Relaxed structures from a DFT study of interstitial H at the Cd core of the 30° Shockley partial in CdTe (F-43m)

They can include metastable forms and reference structures, such as a clean host or a free molecule. Learned potentials proposed many of the starting structures, and made any amorphous part.

The defect in the perfect supercell (Cd288HTe288, charge +1), relaxed in r2SCAN:
577
Lattice="24.0947 -22.7167 0 24.0947 22.7167 0 0 0 18.5481" pbc="T T T"
Te 24.094 -19.87 0.004
Cd 26.773 -18.926 0.004
Te 18.739 -16.084 0.004
Te 26.767 -16.088 0.004
Cd 21.416 -15.138 0.005
Cd 29.443 -15.145 0.006
Te 13.386 -12.301 0.003
Te 21.414 -12.3 0.004
Te 29.439 -12.305 0.005
Cd 16.063 -11.354 0.004
Cd 24.09 -11.354 0.004
Cd 32.112 -11.361 0.01
Te 16.063 -8.515 0.003
Te 24.09 -8.516 0.004
Te 32.1 -8.521 0.011
Cd 10.713 -7.57 0.003
Cd 18.739 -7.569 0.003
Cd 26.764 -7.569 0.005
Cd 34.76 -7.565 0.033
Te 10.71 -4.73 0.004
Te 18.739 -4.729 0.004
Te 26.769 -4.73 0.004
Te 34.8 -4.729 0.005
Te 42.853 -4.71 0.025
Cd 5.362 -3.781 0.004
Cd 13.388 -3.785 0.004
Cd 21.416 -3.784 0.004
Cd 29.442 -3.782 0.006
Cd 37.467 -3.764 0.02
Te 5.356 -0.943 0.005
Te 13.386 -0.945 0.004
Te 21.417 -0.944 0.004
Te 29.448 -0.944 0.004
Te 37.48 -0.934 0.005
Te 45.517 -0.935 0.006
Cd 0.009 0.012 0.006
Cd 8.035 0.001 0.004
Cd 16.063 -0.002 0.004
Cd 24.094 -0.001 0.004
Cd 32.122 0.006 0.006
Cd 40.156 0.014 0.007
Te 8.03 2.841 0.004
Te 16.063 2.84 0.005
Te 24.097 2.84 0.006
Te 32.127 2.843 0.004
Te 40.158 2.847 0.004
Cd 10.707 3.782 0.005
Cd 18.742 3.776 0.006
Cd 26.774 3.785 0.004
Cd 34.802 3.792 0.004
Cd 42.835 3.798 0.007
Te 10.704 6.624 0.005
Te 18.745 6.621 0.011
Te 26.776 6.626 0.005
Te 34.804 6.629 0.004
Cd 13.38 7.558 0.008
Cd 21.424 7.564 0.007
Cd 29.454 7.572 0.004
Cd 37.481 7.578 0.003
Te 13.378 10.405 0.011
Te 21.424 10.411 0.009
Te 29.455 10.412 0.006
Cd 16.046 11.341 0.022
Cd 24.109 11.349 0.007
Cd 32.133 11.361 0.004
Te 16.074 14.19 0.023
Te 24.126 14.191 0.03
Te 32.129 14.2 0.003
Cd 18.733 15.188 0.042
Cd 26.805 15.152 0.01
Te 26.776 17.989 0.004
Cd 21.448 18.95 0.009
Cd 22.757 -18.923 2.324
Te 22.753 -16.086 2.323
Te 30.784 -16.09 2.323
Cd 17.4 -15.137 2.323
Cd 25.43 -15.14 2.323
Te 17.4 -12.3 2.322
Te 25.428 -12.302 2.323
Te 33.458 -12.305 2.324
Cd 12.05 -11.355 2.322
Cd 20.076 -11.353 2.322
Cd 28.102 -11.356 2.324
Cd 36.129 -11.359 2.33
Te 12.049 -8.516 2.321
Te 20.075 -8.515 2.322
Te 28.099 -8.517 2.325
Te 36.139 -8.518 2.324
Cd 14.726 -7.569 2.322
Cd 22.75 -7.568 2.322
Cd 30.769 -7.567 2.332
Cd 38.809 -7.565 2.34
Te 6.697 -4.73 2.322
Te 14.725 -4.73 2.322
Te 22.754 -4.729 2.322
Te 30.785 -4.729 2.323
Te 38.819 -4.729 2.323
Cd 9.375 -3.784 2.322
Cd 17.402 -3.785 2.322
Cd 25.43 -3.784 2.323
Cd 33.457 -3.779 2.325
Cd 41.489 -3.766 2.341
Te 1.342 -0.942 2.323
Te 9.371 -0.944 2.323
Te 17.402 -0.944 2.322
Te 25.433 -0.945 2.323
Te 33.464 -0.943 2.323
Te 41.497 -0.935 2.324
Cd 4.021 0.005 2.323
Cd 12.049 -0.001 2.323
Cd 20.079 -0.002 2.323
Cd 28.108 0.002 2.322
Cd 36.136 0.01 2.326
Cd 44.177 0.012 2.326
Te 4.015 2.843 2.323
Te 12.046 2.84 2.323
Te 20.081 2.839 2.324
Te 28.112 2.841 2.322
Te 36.142 2.845 2.323
Te 44.174 2.846 2.323
Cd 6.692 3.787 2.323
Cd 14.723 3.78 2.324
Cd 22.758 3.783 2.323
Cd 30.788 3.788 2.323
Cd 38.817 3.795 2.322
Te 14.723 6.624 2.324
Te 22.76 6.626 2.325
Te 30.79 6.627 2.322
Te 38.819 6.631 2.322
Cd 9.364 7.57 2.324
Cd 17.399 7.562 2.325
Cd 25.44 7.567 2.324
Cd 33.467 7.576 2.322
Te 17.403 10.408 2.326
Te 25.44 10.409 2.326
Te 33.468 10.414 2.322
Cd 20.079 11.354 2.326
Cd 28.119 11.358 2.323
Te 20.087 14.197 2.324
Te 28.123 14.197 2.329
Cd 30.802 15.148 2.325
Cd 22.766 15.153 2.33
Te 22.766 17.989 2.327
Cd 25.447 18.939 2.325
Te 24.095 -19.872 4.641
Cd 26.773 -18.925 4.641
Te 18.739 -16.085 4.641
Te 26.769 -16.087 4.641
Cd 21.415 -15.138 4.641
Cd 29.445 -15.143 4.641
Te 13.387 -12.301 4.641
Te 21.414 -12.301 4.641
Te 29.444 -12.303 4.641
Cd 16.063 -11.353 4.641
Cd 24.089 -11.355 4.641
Cd 32.116 -11.357 4.641
Te 16.062 -8.515 4.641
Te 24.086 -8.516 4.641
Te 32.122 -8.517 4.641
Cd 10.717 -7.569 4.641
Cd 18.738 -7.569 4.641
Cd 26.759 -7.568 4.641
Cd 34.794 -7.568 4.641
Te 10.71 -4.73 4.641
Te 18.739 -4.729 4.641
Te 26.769 -4.729 4.641
Te 34.801 -4.731 4.641
Te 42.842 -4.73 4.64
Cd 5.365 -3.782 4.641
Cd 13.388 -3.784 4.641
Cd 21.416 -3.785 4.641
Cd 29.443 -3.781 4.641
Cd 37.472 -3.777 4.641
Te 5.356 -0.944 4.641
Te 13.387 -0.944 4.641
Te 21.418 -0.945 4.641
Te 29.448 -0.943 4.641
Te 37.481 -0.942 4.641
Te 45.516 -0.939 4.641
Cd 0.007 0.009 4.641
Cd 8.034 0.002 4.641
Cd 16.064 -0.002 4.641
Cd 24.094 0 4.641
Cd 32.122 0.005 4.641
Cd 40.154 0.016 4.64
Te 8.03 2.841 4.641
Te 16.064 2.84 4.641
Te 24.097 2.841 4.641
Te 32.127 2.842 4.641
Te 40.157 2.849 4.641
Cd 10.707 3.783 4.641
Cd 18.741 3.781 4.641
Cd 26.774 3.784 4.641
Cd 34.802 3.793 4.641
Cd 42.835 3.795 4.641
Te 10.706 6.625 4.641
Te 18.742 6.625 4.641
Te 26.777 6.624 4.641
Te 34.804 6.63 4.641
Cd 13.38 7.566 4.641
Cd 21.42 7.568 4.641
Cd 29.455 7.572 4.641
Cd 37.481 7.578 4.641
Te 13.383 10.41 4.641
Te 21.421 10.412 4.641
Te 29.454 10.411 4.641
Cd 16.056 11.353 4.641
Cd 24.102 11.357 4.641
Cd 32.132 11.36 4.641
Te 16.069 14.195 4.641
Te 24.102 14.198 4.641
Te 32.135 14.199 4.641
Cd 18.744 15.149 4.64
Cd 26.782 15.149 4.641
Te 26.78 17.987 4.641
Cd 21.424 18.944 4.641
Cd 38.809 -7.564 6.941
Cd 41.489 -3.766 6.939
Cd 22.757 -18.923 6.958
Te 22.753 -16.086 6.959
Te 30.784 -16.09 6.959
Cd 17.4 -15.137 6.958
Cd 25.43 -15.14 6.959
Te 17.4 -12.3 6.959
Te 25.428 -12.302 6.959
Te 33.459 -12.305 6.958
Cd 12.05 -11.355 6.959
Cd 20.076 -11.353 6.959
Cd 28.102 -11.356 6.958
Cd 36.129 -11.359 6.952
Te 12.05 -8.516 6.96
Te 20.075 -8.515 6.96
Te 28.1 -8.517 6.957
Te 36.139 -8.518 6.959
Cd 14.726 -7.569 6.96
Cd 22.75 -7.568 6.96
Cd 30.77 -7.567 6.951
Te 6.696 -4.73 6.96
Te 14.725 -4.73 6.959
Te 22.754 -4.729 6.96
Te 30.785 -4.729 6.959
Te 38.819 -4.729 6.958
Cd 9.375 -3.784 6.96
Cd 17.402 -3.785 6.96
Cd 25.43 -3.784 6.959
Cd 33.457 -3.779 6.956
Te 1.342 -0.942 6.959
Te 9.371 -0.944 6.959
Te 17.402 -0.944 6.96
Te 25.433 -0.944 6.959
Te 33.464 -0.943 6.959
Te 41.497 -0.934 6.957
Cd 4.021 0.005 6.959
Cd 12.049 -0.001 6.959
Cd 20.079 -0.002 6.959
Cd 28.108 0.002 6.96
Cd 36.136 0.01 6.955
Cd 44.177 0.012 6.956
Te 4.015 2.843 6.959
Te 12.046 2.84 6.959
Te 20.081 2.839 6.958
Te 28.112 2.841 6.96
Te 36.142 2.846 6.959
Te 44.174 2.847 6.959
Cd 6.693 3.787 6.959
Cd 14.723 3.78 6.958
Cd 22.758 3.783 6.959
Cd 30.788 3.788 6.959
Cd 38.817 3.795 6.959
Te 14.723 6.624 6.958
Te 22.76 6.626 6.957
Te 30.79 6.627 6.96
Te 38.819 6.631 6.96
Cd 9.365 7.57 6.958
Cd 17.399 7.562 6.957
Cd 25.44 7.568 6.958
Cd 33.467 7.576 6.96
Te 17.403 10.408 6.956
Te 25.44 10.409 6.956
Te 33.468 10.414 6.959
Cd 20.079 11.354 6.955
Cd 28.119 11.358 6.958
Te 20.087 14.197 6.955
Te 28.123 14.198 6.953
Cd 30.801 15.148 6.957
Cd 22.766 15.153 6.952
Te 22.766 17.989 6.955
Cd 25.447 18.939 6.957
Cd 18.733 15.189 9.236
Te 24.095 -19.87 9.277
Cd 26.773 -18.926 9.277
Te 18.739 -16.083 9.277
Te 26.767 -16.088 9.277
Cd 21.416 -15.137 9.277
Cd 29.443 -15.144 9.276
Te 13.386 -12.302 9.278
Te 21.414 -12.3 9.278
Te 29.44 -12.305 9.277
Cd 16.063 -11.354 9.278
Cd 24.09 -11.354 9.277
Cd 32.112 -11.361 9.273
Te 16.062 -8.515 9.278
Te 24.09 -8.515 9.278
Te 32.102 -8.521 9.273
Cd 10.713 -7.57 9.278
Cd 18.738 -7.569 9.278
Cd 26.764 -7.568 9.277
Cd 34.763 -7.565 9.251
Te 10.71 -4.731 9.278
Te 18.739 -4.729 9.278
Te 26.769 -4.73 9.278
Te 34.8 -4.729 9.277
Te 42.853 -4.709 9.255
Cd 5.362 -3.781 9.278
Cd 13.388 -3.785 9.278
Cd 21.416 -3.784 9.278
Cd 29.442 -3.782 9.276
Cd 37.467 -3.764 9.261
Te 5.356 -0.943 9.277
Te 13.386 -0.945 9.277
Te 21.417 -0.944 9.278
Te 29.448 -0.944 9.278
Te 37.48 -0.934 9.276
Te 45.517 -0.935 9.276
Cd 0.009 0.012 9.276
Cd 8.035 0.001 9.277
Cd 16.063 -0.002 9.278
Cd 24.094 -0.001 9.277
Cd 32.122 0.006 9.276
Cd 40.156 0.014 9.274
Te 8.03 2.841 9.277
Te 16.063 2.84 9.277
Te 24.097 2.84 9.276
Te 32.127 2.843 9.278
Te 40.158 2.848 9.278
Cd 10.707 3.782 9.277
Cd 18.742 3.776 9.276
Cd 26.774 3.785 9.278
Cd 34.802 3.792 9.277
Cd 42.835 3.798 9.275
Te 10.704 6.624 9.277
Te 18.745 6.621 9.272
Te 26.776 6.626 9.277
Te 34.804 6.629 9.278
Cd 13.38 7.558 9.275
Cd 21.424 7.563 9.274
Cd 29.454 7.572 9.278
Cd 37.481 7.578 9.278
Te 13.378 10.405 9.271
Te 21.424 10.41 9.272
Te 29.455 10.412 9.276
Cd 16.046 11.341 9.261
Cd 24.109 11.349 9.275
Cd 32.133 11.361 9.277
Te 16.075 14.19 9.257
Te 24.125 14.192 9.252
Te 32.129 14.2 9.279
Cd 26.804 15.152 9.272
Te 26.776 17.989 9.278
Cd 21.448 18.951 9.272
Cd 38.705 -7.503 11.427
Cd 41.497 -3.763 11.54
Te 20.121 14.171 11.527
Cd 22.758 -18.921 11.595
Te 22.753 -16.085 11.596
Te 30.78 -16.092 11.596
Cd 17.401 -15.138 11.596
Cd 25.43 -15.14 11.596
Te 17.4 -12.3 11.597
Te 25.428 -12.302 11.596
Te 33.448 -12.31 11.595
Cd 12.05 -11.355 11.597
Cd 20.077 -11.354 11.596
Cd 28.102 -11.356 11.595
Te 12.049 -8.516 11.597
Te 20.076 -8.515 11.597
Te 28.1 -8.517 11.596
Te 36.087 -8.529 11.586
Cd 14.726 -7.569 11.597
Cd 22.752 -7.569 11.596
Cd 30.771 -7.567 11.594
Te 6.695 -4.731 11.596
Te 14.725 -4.73 11.597
Te 22.754 -4.729 11.597
Te 30.782 -4.73 11.596
Te 38.817 -4.702 11.595
Cd 9.374 -3.785 11.596
Cd 17.402 -3.785 11.597
Cd 25.43 -3.784 11.596
Cd 33.451 -3.776 11.589
Te 1.341 -0.943 11.595
Te 9.37 -0.945 11.596
Te 17.402 -0.944 11.597
Te 25.433 -0.944 11.596
Te 33.462 -0.941 11.596
Te 41.498 -0.935 11.597
Cd 4.021 0.003 11.595
Cd 12.048 -0.002 11.596
Cd 20.079 -0.002 11.597
Cd 28.108 0.002 11.596
Cd 36.134 0.011 11.594
Cd 44.177 0.018 11.588
Te 4.013 2.841 11.596
Te 12.046 2.839 11.596
Te 20.08 2.84 11.597
Te 28.112 2.841 11.596
Te 36.142 2.845 11.597
Te 44.173 2.851 11.595
Cd 6.691 3.784 11.595
Cd 14.724 3.778 11.595
Cd 22.759 3.779 11.595
Cd 30.788 3.789 11.596
Cd 38.818 3.794 11.596
Te 14.723 6.624 11.596
Te 22.762 6.622 11.592
Te 30.79 6.627 11.596
Te 38.819 6.63 11.597
Cd 17.405 7.545 11.589
Cd 9.36 7.564 11.593
Cd 25.442 7.567 11.597
Cd 33.467 7.576 11.596
Te 17.414 10.401 11.575
Te 25.444 10.41 11.593
Te 33.467 10.414 11.596
Cd 12.024 11.339 11.577
Cd 20.107 11.305 11.611
Cd 28.124 11.359 11.594
Te 28.116 14.199 11.598
Cd 22.821 15.146 11.56
Cd 30.796 15.147 11.597
Te 22.759 17.985 11.6
Cd 25.445 18.937 11.597
Te 24.097 -19.862 13.915
Cd 26.777 -18.922 13.915
Te 18.739 -16.085 13.915
Te 26.769 -16.085 13.915
Cd 21.416 -15.138 13.915
Cd 29.445 -15.143 13.915
Te 13.386 -12.302 13.915
Te 21.414 -12.301 13.915
Te 29.44 -12.304 13.915
Cd 16.063 -11.354 13.915
Cd 24.09 -11.354 13.915
Cd 32.112 -11.36 13.915
Te 16.062 -8.515 13.915
Te 24.089 -8.516 13.915
Te 32.107 -8.52 13.915
Cd 10.714 -7.569 13.915
Cd 18.739 -7.569 13.915
Cd 26.763 -7.569 13.915
Cd 34.767 -7.555 13.916
Te 10.71 -4.73 13.915
Te 18.74 -4.729 13.915
Te 26.769 -4.73 13.915
Te 34.79 -4.725 13.915
Te 42.839 -4.646 13.914
Cd 5.362 -3.784 13.915
Cd 13.387 -3.785 13.915
Cd 21.416 -3.785 13.915
Cd 29.442 -3.781 13.915
Cd 37.451 -3.767 13.915
Te 5.353 -0.946 13.915
Te 13.386 -0.945 13.915
Te 21.418 -0.944 13.915
Te 29.447 -0.944 13.915
Te 37.477 -0.938 13.915
Te 45.524 -0.904 13.915
Cd 0.025 0.022 13.915
Cd 8.032 -0.004 13.915
Cd 16.063 -0.002 13.915
Cd 24.094 0 13.915
Cd 32.121 0.005 13.915
Cd 40.152 0.012 13.915
Te 8.025 2.836 13.915
Te 16.062 2.841 13.915
Te 24.096 2.841 13.915
Te 32.126 2.843 13.915
Te 40.158 2.845 13.915
Cd 10.702 3.771 13.915
Cd 18.74 3.778 13.915
Cd 26.774 3.784 13.915
Cd 34.801 3.793 13.915
Cd 42.835 3.796 13.915
Te 10.689 6.613 13.915
Te 18.742 6.625 13.915
Te 26.776 6.625 13.915
Te 34.804 6.629 13.915
Cd 13.364 7.53 13.915
Cd 21.428 7.541 13.915
Cd 29.455 7.573 13.915
Cd 37.481 7.578 13.915
Te 13.338 10.382 13.916
Te 21.45 10.393 13.915
Te 29.453 10.413 13.915
Cd 16.05 11.143 13.916
Cd 24.13 11.362 13.915
Cd 32.132 11.36 13.915
Te 15.657 14.056 13.916
Te 24.096 14.202 13.915
Te 32.13 14.199 13.915
H 17.232 14.626 13.932
Cd 26.785 15.149 13.915
Cd 19.442 15.394 13.914
Te 26.775 17.986 13.915
Cd 21.461 18.997 13.915
Cd 22.757 -18.922 16.235
Te 22.753 -16.085 16.234
Te 30.779 -16.093 16.234
Cd 17.401 -15.138 16.233
Cd 25.43 -15.14 16.234
Te 17.4 -12.3 16.233
Te 25.428 -12.302 16.234
Te 33.447 -12.311 16.235
Cd 12.05 -11.355 16.233
Cd 20.077 -11.354 16.233
Cd 28.102 -11.356 16.234
Te 12.049 -8.516 16.233
Te 20.076 -8.515 16.233
Te 28.1 -8.517 16.234
Te 36.082 -8.53 16.247
Cd 14.726 -7.569 16.233
Cd 22.752 -7.569 16.234
Cd 30.771 -7.567 16.236
Te 6.695 -4.731 16.233
Te 14.725 -4.73 16.233
Te 22.755 -4.73 16.233
Te 30.782 -4.73 16.234
Te 38.816 -4.704 16.234
Cd 9.374 -3.785 16.234
Cd 17.402 -3.785 16.233
Cd 25.43 -3.784 16.234
Cd 33.451 -3.776 16.241
Te 1.341 -0.943 16.235
Te 9.37 -0.945 16.234
Te 17.402 -0.944 16.233
Te 25.433 -0.944 16.234
Te 33.462 -0.942 16.234
Te 41.498 -0.936 16.233
Cd 4.021 0.003 16.235
Cd 12.048 -0.002 16.234
Cd 20.079 -0.002 16.233
Cd 28.108 0.002 16.234
Cd 36.134 0.011 16.236
Cd 44.177 0.017 16.242
Te 4.013 2.841 16.234
Te 12.046 2.839 16.234
Te 20.08 2.84 16.233
Te 28.112 2.841 16.234
Te 36.142 2.845 16.233
Te 44.172 2.85 16.235
Cd 6.691 3.784 16.234
Cd 14.724 3.778 16.235
Cd 22.759 3.779 16.235
Cd 30.788 3.789 16.234
Cd 38.818 3.794 16.234
Te 14.723 6.624 16.235
Te 22.762 6.622 16.238
Te 30.79 6.627 16.233
Te 38.819 6.63 16.233
Cd 17.406 7.545 16.241
Cd 9.359 7.563 16.237
Cd 25.442 7.567 16.233
Cd 33.467 7.576 16.234
Te 25.444 10.41 16.236
Te 33.467 10.414 16.233
Cd 20.106 11.306 16.219
Cd 28.124 11.359 16.236
Te 28.116 14.199 16.232
Cd 30.796 15.147 16.232
Te 22.759 17.985 16.23
Cd 25.445 18.937 16.233
Cd 41.496 -3.765 16.288
Te 17.414 10.401 16.256
Cd 12.023 11.339 16.254
Te 20.123 14.172 16.3
Cd 22.823 15.146 16.271
Cd 38.701 -7.506 16.402
